Q: What does DFT-r2SCAN give for HfPd2 in Cmcm?
A: The 5d-projected local density of states at the Fermi level per eV per hafnium atom is 0.73 and the 4d-projected local density of states at the Fermi level per eV per palladium atom is 0.11.

Task: estimate the DFT-r2SCAN result for PbPa2F11 in Ibam.
Answer: 6s-projected local density of states at the Fermi level per eV per lead atom 0.00, 6p-projected local density of states at the Fermi level per eV per lead atom 0.001, 6d-projected local density of states at the Fermi level per eV per protactinium atom 0.016, 5f-projected local density of states at the Fermi level per eV per protactinium atom 3.79 and 2p-projected local density of states at the Fermi level per eV per fluorine atom 0.013

Task: estimate the DFT-r2SCAN result for Sr2Pd6Ge in Fm-3m.
Answer: 4d-projected local density of states at the Fermi level per eV per strontium atom 0.12, 4d-projected local density of states at the Fermi level per eV per palladium atom 0.24, 4s-projected local density of states at the Fermi level per eV per germanium atom 0.008 and 4p-projected local density of states at the Fermi level per eV per germanium atom 0.80

Q: What does DFT-r2SCAN give for Ir5CrSc2B2 in P4/mbm?
A: The 3d-projected local density of states at the Fermi level per eV per scandium atom is 0.059, the 3d-projected local density of states at the Fermi level per eV per chromium atom is 0.31, the 5d-projected local density of states at the Fermi level per eV per iridium atom is 0.22 and the 2p-projected local density of states at the Fermi level per eV per boron atom is 0.056.

Task: estimate the DFT-r2SCAN result for InPt3Ca2Ge4 in P-4m2.
Answer: 3d-projected local density of states at the Fermi level per eV per calcium atom 0.27, 5d-projected local density of states at the Fermi level per eV per platinum atom 0.29, 5s-projected local density of states at the Fermi level per eV per indium atom 0.032, 5p-projected local density of states at the Fermi level per eV per indium atom 0.16, 4s-projected local density of states at the Fermi level per eV per germanium atom 0.065 and 4p-projected local density of states at the Fermi level per eV per germanium atom 0.40

Task: estimate the DFT-r2SCAN result for Co3Fe5 in Cmmm.
Answer: 3d-projected local density of states at the Fermi level per eV per iron atom 0.20 and 3d-projected local density of states at the Fermi level per eV per cobalt atom 0.18

Q: What does DFT-r2SCAN give for GaNiRh2 in Fm-3m?
A: The 4d-projected local density of states at the Fermi level per eV per rhodium atom is 0.72, the 3d-projected local density of states at the Fermi level per eV per nickel atom is 1.68, the 4s-projected local density of states at the Fermi level per eV per gallium atom is 0.020 and the 4p-projected local density of states at the Fermi level per eV per gallium atom is 0.12.

Task: estimate the r2SCAN+rVV10 result for AmAgRaSe3 in Cmcm.
Answer: 4d-projected local density of states at the Fermi level per eV per silver atom 0.073, 6d-projected local density of states at the Fermi level per eV per radium atom 0.071, 6d-projected local density of states at the Fermi level per eV per americium atom 0.056, 5f-projected local density of states at the Fermi level per eV per americium atom 2.08 and 4p-projected local density of states at the Fermi level per eV per selenium atom 0.28

Q: What does DFT-r2SCAN give for InFe2Sc8 in Imm2?
A: The 3d-projected local density of states at the Fermi level per eV per scandium atom is 0.63, the 3d-projected local density of states at the Fermi level per eV per iron atom is 0.89, the 5s-projected local density of states at the Fermi level per eV per indium atom is 0.010 and the 5p-projected local density of states at the Fermi level per eV per indium atom is 0.21.

Q: What does DFT-r2SCAN give for RhAu3Zn6 in P21/m?
A: The 4d-projected local density of states at the Fermi level per eV per rhodium atom is 0.44, the 5d-projected local density of states at the Fermi level per eV per gold atom is 0.056 and the 3d-projected local density of states at the Fermi level per eV per zinc atom is 0.006.

Q: What does DFT-r2SCAN give for Au2PtNi in R3m?
A: The 3d-projected local density of states at the Fermi level per eV per nickel atom is 0.51, the 5d-projected local density of states at the Fermi level per eV per platinum atom is 0.53 and the 5d-projected local density of states at the Fermi level per eV per gold atom is 0.080.

Task: estimate the DFT-r2SCAN result for Ga5Ru6Sc in Immm.
Answer: 3d-projected local density of states at the Fermi level per eV per scandium atom 0.19, 4d-projected local density of states at the Fermi level per eV per ruthenium atom 1.24, 4s-projected local density of states at the Fermi level per eV per gallium atom 0.018 and 4p-projected local density of states at the Fermi level per eV per gallium atom 0.14

Task: estimate the DFT-r2SCAN result for GaRhCe in Pnma.
Answer: 5d-projected local density of states at the Fermi level per eV per cerium atom 0.62, 4f-projected local density of states at the Fermi level per eV per cerium atom 2.37, 4d-projected local density of states at the Fermi level per eV per rhodium atom 0.32, 4s-projected local density of states at the Fermi level per eV per gallium atom 0.029 and 4p-projected local density of states at the Fermi level per eV per gallium atom 0.43

Q: What does r2SCAN+rVV10 give for IrCa2B in R3m?
A: The 3d-projected local density of states at the Fermi level per eV per calcium atom is 0.47, the 5d-projected local density of states at the Fermi level per eV per iridium atom is 0.41 and the 2p-projected local density of states at the Fermi level per eV per boron atom is 0.24.

Q: What does r2SCAN+rVV10 give for RuTl2KBr8 in P2/m?
A: The 6s-projected local density of states at the Fermi level per eV per thallium atom is 0.97, the 6p-projected local density of states at the Fermi level per eV per thallium atom is 0.013, the 4d-projected local density of states at the Fermi level per eV per ruthenium atom is 1.15 and the 4p-projected local density of states at the Fermi level per eV per bromine atom is 0.46.

Task: estimate the DFT-r2SCAN result for Sc2MnIn in P4/mmm.
Answer: 3d-projected local density of states at the Fermi level per eV per scandium atom 0.86, 3d-projected local density of states at the Fermi level per eV per manganese atom 0.87, 5s-projected local density of states at the Fermi level per eV per indium atom 0.022 and 5p-projected local density of states at the Fermi level per eV per indium atom 0.31

Task: estimate the DFT-r2SCAN result for Sn5Cu3Sr2 in Ibam.
Answer: 4d-projected local density of states at the Fermi level per eV per strontium atom 0.27, 3d-projected local density of states at the Fermi level per eV per copper atom 0.11, 5s-projected local density of states at the Fermi level per eV per tin atom 0.062 and 5p-projected local density of states at the Fermi level per eV per tin atom 0.41

Q: What does DFT-r2SCAN give for AlZn3Pt2Li2 in P-4m2?
A: The 5d-projected local density of states at the Fermi level per eV per platinum atom is 0.20, the 3d-projected local density of states at the Fermi level per eV per zinc atom is 0.008 and the 3p-projected local density of states at the Fermi level per eV per aluminum atom is 0.50.

Task: estimate the r2SCAN+rVV10 result for YScSbTe in R3m.
Answer: 4d-projected local density of states at the Fermi level per eV per yttrium atom 1.02, 3d-projected local density of states at the Fermi level per eV per scandium atom 0.67, 5s-projected local density of states at the Fermi level per eV per antimony atom 0.004, 5p-projected local density of states at the Fermi level per eV per antimony atom 0.055, 5s-projected local density of states at the Fermi level per eV per tellurium atom 0.004 and 5p-projected local density of states at the Fermi level per eV per tellurium atom 0.052

Q: What does r2SCAN+rVV10 give for TlI2Br6 in C2/c?
A: The 6s-projected local density of states at the Fermi level per eV per thallium atom is 0.002, the 6p-projected local density of states at the Fermi level per eV per thallium atom is 0.003, the 5p-projected local density of states at the Fermi level per eV per iodine atom is 0.77 and the 4p-projected local density of states at the Fermi level per eV per bromine atom is 0.23.

Q: What does DFT-r2SCAN give for SnPt2BaSb in P21/m?
A: The 5d-projected local density of states at the Fermi level per eV per barium atom is 0.37, the 5d-projected local density of states at the Fermi level per eV per platinum atom is 0.26, the 5s-projected local density of states at the Fermi level per eV per tin atom is 0.053, the 5p-projected local density of states at the Fermi level per eV per tin atom is 0.58, the 5s-projected local density of states at the Fermi level per eV per antimony atom is 0.056 and the 5p-projected local density of states at the Fermi level per eV per antimony atom is 0.31.

Task: estimate the DFT-r2SCAN result for In5Ag2Ca in Immm.
Answer: 3d-projected local density of states at the Fermi level per eV per calcium atom 0.23, 4d-projected local density of states at the Fermi level per eV per silver atom 0.045, 5s-projected local density of states at the Fermi level per eV per indium atom 0.11 and 5p-projected local density of states at the Fermi level per eV per indium atom 0.30

Task: estimate the r2SCAN+rVV10 result for AuLa4PTe2 in P2/m.
Answer: 5d-projected local density of states at the Fermi level per eV per lanthanum atom 1.09, 4f-projected local density of states at the Fermi level per eV per lanthanum atom 0.11, 5d-projected local density of states at the Fermi level per eV per gold atom 0.052, 3p-projected local density of states at the Fermi level per eV per phosphorus atom 0.070, 5s-projected local density of states at the Fermi level per eV per tellurium atom 0.011 and 5p-projected local density of states at the Fermi level per eV per tellurium atom 0.11

Q: What does DFT-r2SCAN give for Al2Zn7Ag2 in C2/m?
A: The 4d-projected local density of states at the Fermi level per eV per silver atom is 0.050, the 3d-projected local density of states at the Fermi level per eV per zinc atom is 0.007 and the 3p-projected local density of states at the Fermi level per eV per aluminum atom is 0.24.

Q: What does DFT-r2SCAN give for In2Ni2Mg7 in Immm?
A: The 3d-projected local density of states at the Fermi level per eV per nickel atom is 0.33, the 5s-projected local density of states at the Fermi level per eV per indium atom is 0.047 and the 5p-projected local density of states at the Fermi level per eV per indium atom is 0.43.

Q: What does DFT-r2SCAN give for SnCu2La5 in I4/mcm?
A: The 5d-projected local density of states at the Fermi level per eV per lanthanum atom is 1.11, the 4f-projected local density of states at the Fermi level per eV per lanthanum atom is 0.11, the 3d-projected local density of states at the Fermi level per eV per copper atom is 0.11, the 5s-projected local density of states at the Fermi level per eV per tin atom is 0.037 and the 5p-projected local density of states at the Fermi level per eV per tin atom is 0.28.

Task: estimate the DFT-r2SCAN result for MgNiPdGa in F-43m.
Answer: 3d-projected local density of states at the Fermi level per eV per nickel atom 0.75, 4d-projected local density of states at the Fermi level per eV per palladium atom 0.28, 4s-projected local density of states at the Fermi level per eV per gallium atom 0.071 and 4p-projected local density of states at the Fermi level per eV per gallium atom 0.52

Task: estimate the DFT-r2SCAN result for Pt4La2B in P21/m.
Answer: 5d-projected local density of states at the Fermi level per eV per lanthanum atom 0.41, 4f-projected local density of states at the Fermi level per eV per lanthanum atom 0.050, 5d-projected local density of states at the Fermi level per eV per platinum atom 0.14 and 2p-projected local density of states at the Fermi level per eV per boron atom 0.30

Task: estimate the DFT-r2SCAN result for Nb3AsSe3 in P63/m.
Answer: 4d-projected local density of states at the Fermi level per eV per niobium atom 0.96, 4s-projected local density of states at the Fermi level per eV per arsenic atom 0.004, 4p-projected local density of states at the Fermi level per eV per arsenic atom 0.17 and 4p-projected local density of states at the Fermi level per eV per selenium atom 0.18

Task: estimate the DFT-r2SCAN result for Au2RhBa6 in Pnnm.
Answer: 5d-projected local density of states at the Fermi level per eV per barium atom 0.55, 4d-projected local density of states at the Fermi level per eV per rhodium atom 0.092 and 5d-projected local density of states at the Fermi level per eV per gold atom 0.013

Q: What does DFT-r2SCAN give for AuMoZrHf in P4mm?
A: The 5d-projected local density of states at the Fermi level per eV per hafnium atom is 0.68, the 4d-projected local density of states at the Fermi level per eV per zirconium atom is 0.73, the 4d-projected local density of states at the Fermi level per eV per molybdenum atom is 0.81 and the 5d-projected local density of states at the Fermi level per eV per gold atom is 0.13.

Task: estimate the DFT-r2SCAN result for In2PdSr2 in C2/m.
Answer: 4d-projected local density of states at the Fermi level per eV per strontium atom 0.42, 4d-projected local density of states at the Fermi level per eV per palladium atom 0.18, 5s-projected local density of states at the Fermi level per eV per indium atom 0.037 and 5p-projected local density of states at the Fermi level per eV per indium atom 0.68